crystal, space group, case, functional, atomic volume [Å3/atom]
C5 Hf2 Ti3, R-3m, +1% biaxial strain parallel to (0001), PBE, 11